Task: estimate the HSE06 hybrid DFT result for KVO2(OH)2 (space group P21).
Answer: computed bandgap energy 5.2 eV

Q: What does DD-r2SCANH give for tetragonal Cl1 Li1 O2 (space group P4$_2$/ncm)?
A: The offset of the lowest direct gap above the band gap computed with DD-r²SCANH is 0.00 eV.

Task: estimate the DFT code (r2SCAN, Freysoldt) result for threefold vacancy beside Sr in HfO2 at Δμ(O) = −2 eV.
Answer: defect correlation energy U 0.996 eV and E$_{bind}$ 1.87 eV

Task: estimate the VASP (RPBE) result for the Pt$_3$Ag layer on the (111) face of rhodium held at 100 °C.
Answer: d-band center -2.26 eV, minimum exchange energy with the second layer 0.44 eV, atop M–CO stretch frequency 474 1/cm, desorption temperature (T$_d$) 298 K and CO* coverage 0.25 ML

Task: estimate the r2SCAN+rVV10 result for tetragonal Be1 Ca1 Ge1 (space group P4/nmm).
Answer: computed bandgap energy 0.0 eV

Q: What does r2SCAN+rVV10 give for monoclinic Ge2 S1 Se1 (space group P2$_1$/m)?
A: The density is 4.76 g cm⁻³, the ΔE vs. competing phases is 30 meV per atom and the cohesive energy (E$_{coh}$) is 3.72 eV atom⁻¹.

Q: What does a learned potential, on a structure that the potential relaxed and DFT didn't give for tetragonal Re1 Si2 W2 (space group I4/mmm)?
A: The volume of the MLFF-optimized structure without DFT optimization is 14.07 Å^3/atom, the energy of formation ΔE$_f$ from a machine-learned interatomic potential at the geometry optimized with that potential rather than DFT is -0.098 eV atom⁻¹ and the MLIP energy above competing phases (MLIP-relaxed structure, no DFT relaxation) is 135 meV per atom.

Q: What does VASP (PBEsol with hybrid band edges) give for gallium-doped silicon grown at 1200 °C with a dopant concentration of 10^20.22 cm⁻³ (remark: in holes, at the solubility limit)?
A: The base-10 logarithm of the doping limit per cm³ is 20.04.